Simulation summary

Task: estimate the r2SCAN+rVV10 result for GaN(0001), with OH on three in four of the top Ga atoms and H2O on the rest, after adsorbing 3.8 HCl per nm² (1.05 nm² cell) (remark: a rebuilt layer, which a real surface needn't reach; from a provisional projection; the polar slab has an unscreened field; the starting surface has a lower form).
Answer: bond-averaged H-N ICOHP for added H atoms with N coordination number 1 -8.92 eV and ICOBI bond index of the H–N bonds, averaged over added H with N coordination number 1 0.84